The (001) surface of BaHfSe3 (space group Cmcm) (10.4 Å film) was studied in r2SCAN meta-GGA, where its ionization energy equals 4.90 eV. a PtBiS(001) slab (space group P2_13) (6.3 Å thick) was studied in DFT (PBEsol), where its ionization energy equals 4.55 eV. An atomically thin sheet of RhSbSe4 (space group C2/m) (number of layers: 4) was studied in N12, where its ionization energy equals 5.12 eV. Within HSE12, a Fe2GeO5(001) slab (space group Cmcm) (14.2 Å thick) (remark: doubtful: this k-mesh is coarse for a metal) is found to have an ionization energy of 8.45 eV.